DFT results

Within PBE+D3(BJ), SnReS3Se [P3m1, #156] (under uniaxial strain of +2.4% in the [0001] direction) is found to have a density of states within about 0.2 eV of the Fermi energy of 0.508 states/eV per atom, a strain energy of 1.246 meV/atom and a stress along the uniaxial loading direction (positive for tension) of 0.940 GPa.
Within DFT (PBE), TiNbO4 [I-4m2, #119] (+3.38% [100]/[001] shear strain) is found to have a density of states within about 0.2 eV of the Fermi energy of 0.558 states/eV per atom, a spin polarisation near the Fermi level of 60.22 %, a maximum local spin moment of 0.418 μB, a strain energy of 1.009 meV/atom and a shear stress σs of 0.911 GPa.